Calculated properties

crystal	space group	case	theory	remark	result	measured
α-zirconium	-	substitutional Nb, substituted fraction x = 1/36	LDA	-	lattice constant a 3.144 Å; lattice constant c 5.074 Å; mean distance from the doped site to its 12 nearest neighbours 3.097 Å; change in volume per atom -0.642 %	-
2H-tin(IV) sulfide	-	freestanding sheet, 3-layer stack	PBE+D3(BJ)	-	electron affinity 5.18 eV	SnS2 (P-3m1): electron affinity = 4.16 eV (single crystal, 300 K, slight surface contamination, possible band bending, XPS and IPES)
trigonal Zn4CdMgO6	P3m1	In-for-Zn substitution (site 4 of 4), substituted fraction x = 1/12	PBE	-	calculated widest gap near the Fermi level 0.282 eV; calculated gap between filled and empty levels 0.000 eV	-
SnC	P63mc	neutral Sn vacancy (site 2 of 2), under +0.8% of biaxial strain in the (0001) plane, 32-atom cell	r²SCAN+D3(BJ)	-	net spin moment of the cell 2 μB; largest spin moment on one atom 0.528 μB	-
rhombohedral ReSTe	R3m	freestanding sheet, 2-layer stack	PBE+D3(BJ)	-	cleavage energy 0.70 J/m2	-
orthorhombic AlSc2N3	Immm	-	PBEsol	-	shear modulus (Hill average) 159.7 GPa; Young's modulus (Hill average) 386.3 GPa; Poisson's ratio (Hill average) 0.210; longitudinal speed of sound in a polycrystal 10.08 km/s; transverse speed of sound in a polycrystal 6.111 km/s; elastic Debye temperature 924.5 K	-
(11-20) hcp aluminum surface	P63/mmc	film 9.9 angstroms in thickness	PET-OMat-S (machine-learned potential)	-	surface energy 0.88 J/m2	Al (Fm-3m): mean surface energy = 1.14 J/m² (in ultra high vacuum or helium)
orthorhombic ordered W0.75Mo0.25S2	Pmm2	neutral W-site vacancy (site 3 of 3), 24-atom simulation cell	PBE+D3(BJ)	-	mean outward shift of the defect site's first shell of neighbours -0.014 Å; largest shift of a host atom 0.048 Å	-
trigonal MoWS3Se	P3m1	neutral W-site vacancy (site 1 of 2), 36-atom simulation cell	PBE	doubtful	net spin moment of the cell 0.171 μB; largest spin moment on one atom 0.030 μB	-
(11-20) rhombohedral GaTlZnO4 surface	R3m	film 6.8 angstroms in thickness	PBEsol	-	ionization energy 6.04 eV	-
tetragonal CdPt5As	P4/mmm	Pb-for-As substitution, substituted fraction x = 1/4	PBE	doubtful	substitution energy 1.83 eV	-
rhombohedral Bi2MnSe2Te2	R-3m	-	PBE+D3(BJ)	-	largest spin moment on one atom 4.270 μB	-
Mg5S4Te	R-3m	(11-20) surface, 3.8 Å film	RPBE	-	electron affinity 2.86 eV	-
trigonal PtSeTe	P3m1	freestanding sheet, 1-layer	LDA	doubtful	ionization energy 5.81 eV	-
beta-Si3N4	P63/m	(0001) surface, 5.9 Å film	PBE+D3(BJ)	-	ionization energy 6.37 eV	-
(100) tetragonal ordered ZnSe0.8Te0.2 surface	I-4m2	film 8.3 angstroms in thickness	LDA	doubtful: it includes the strain energy of another functional's geometry	surface energy 0.55 J/m2	-
Al2AsP	Pmc21	(010) surface, 20.4 Å film	HSE06@PBE	-	electron affinity 3.70 eV	-
(100) ThCr2Si2-type Co2ScSi2 surface	-	film 5.6 angstroms in thickness	PBE	doubtful: it includes the strain energy of another functional's geometry	surface energy 2.30 J/m2	-
(100) orthorhombic aluminum oxide surface	Pbcn	film 7.1 angstroms in thickness	PBE	-	mean distance to the nearest neighbour 1.832 Å; distance between the film's outermost nuclei 5.510 Å; shortest distance between two atoms 1.780 Å	-
(100) orthorhombic magnesium germanium nitride surface	-	film 13.8 angstroms in thickness	r²SCAN+D3(BJ)-ATM	-	ionization energy 5.00 eV	-
(110) tetragonal ordered Sn0.5Ge0.5Sb surface	I-42d	film 11.5 angstroms in thickness	LDA	doubtful: it includes the strain energy of another functional's geometry	surface energy 0.42 J/m2	-
hexagonal MoCrCN	P-6m2	O-for-C substitution, substituted fraction x = 1/8	PBEsol	-	density of states within about 0.4 eV of the Fermi level 0.454 states/eV per atom	-
(001) SOD-magnesia surface	-	film 9.4 angstroms in thickness	HSEsol	-	electron affinity 3.42 eV	MgO (Fm-3m): electron affinity = 1.2 eV
(10-10) hexagonal niobium monocarbide surface	P63/mmc	film 12.8 angstroms in thickness	PBEsol	-	density of states within about 0.2 eV of the Fermi level 0.492 states/eV per atom	-